compound & space group & method & result \\
\hline
CaMg4Cu2 & P42/mnm & DFT (r2SCAN) & mean Bader charge (Ca) 1.38 e; mean Bader charge (Mg) 1.17 e; mean Bader charge (Cu) -3.04 e \\
monoclinic AsLa$_{6}$P$_{2}$Te$_{3}$ & C2/m & r2SCAN+rVV10 & mean Bader charge (La) 1.60 e; mean Bader charge (As) -1.79 e; mean Bader charge (P) -1.89 e; mean Bader charge (Te) -1.34 e \\
orthorhombic La$_{4}$RuSn$_{8}$ & Pmm2 & DFT (r2SCAN) & mean Bader charge (La) 1.41 e; mean Bader charge (Ru) -1.02 e; mean Bader charge (Sn) -0.58 e \\
monoclinic Ir$_{3}$La$_{6}$Pd & P2$_{1}$/m & DFT (r2SCAN) & mean Bader charge (La) 1.27 e; mean Bader charge (Ir) -2.02 e; mean Bader charge (Pd) -1.58 e \\
monoclinic MgNa$_{2}$Se$_{4}$Zn$_{2}$ & C2/m & DFT (r2SCAN) & mean Bader charge (Na) 0.87 e; mean Bader charge (Mg) 1.68 e; mean Bader charge (Zn) 0.77 e; mean Bader charge (Se) -1.24 e \\
YbCmSe3 & Cmcm & r2SCAN+rVV10 & mean Bader charge (Yb) 1.74 e; mean Bader charge (Cm) 1.78 e; mean Bader charge (Se) -1.17 e \\
trigonal CCr$_{3}$GaN & P-3m1 & DFT (r2SCAN) & mean Bader charge (Cr) 1.19 e; mean Bader charge (Ga) -0.48 e; mean Bader charge (C) -1.49 e; mean Bader charge (N) -1.60 e \\
La3WN5 & I4/mcm & DFT (r2SCAN) & mean Bader charge (La) 1.91 e; mean Bader charge (W) 2.28 e; mean Bader charge (N) -1.60 e \\
CaYIr6B4 & Pmmm & DFT (r2SCAN) & mean Bader charge (Ca) 1.39 e; mean Bader charge (Y) 1.70 e; mean Bader charge (Ir) -0.57 e; mean Bader charge (B) 0.08 e \\
hexagonal IrRe & P-6m2 & DFT (r2SCAN) & mean Bader charge (Re) 0.40 e; mean Bader charge (Ir) -0.40 e \\
Bi2MnInO6 & P1 & r2SCAN+U & mean Bader charge (Bi) 1.91 e; mean Bader charge (Mn) 1.83 e; mean Bader charge (In) 1.95 e; mean Bader charge (O) -1.27 e \\
Er-124 (Ba₂ErCu₄O₈) & - & DFT (r2SCAN) & mean Bader charge (Ba) 1.56 e; mean Bader charge (Er) 2.21 e; mean Bader charge (Cu) 1.11 e; mean Bader charge (O) -1.22 e \\
orthorhombic titanous fluoride & Cmmm & r2SCAN+U & mean Bader charge (Ti) 2.26 e; mean Bader charge (F) -0.75 e \\
triclinic BCaIrO$_{5}$ & P-1 & DFT (r2SCAN) & mean Bader charge (Ca) 1.62 e; mean Bader charge (Ir) 2.06 e; mean Bader charge (B) 2.42 e; mean Bader charge (O) -1.22 e \\
cubic AgAuGaSc & F-43m & DFT (r2SCAN) & mean Bader charge (Sc) 1.61 e; mean Bader charge (Ag) -0.51 e; mean Bader charge (Au) -1.25 e; mean Bader charge (Ga) 0.15 e \\
rhombohedral Co$_{9}$Hf$_{2}$Y & R-3m & DFT (r2SCAN) & mean Bader charge (Y) 1.64 e; mean Bader charge (Hf) 1.46 e; mean Bader charge (Co) -0.51 e \\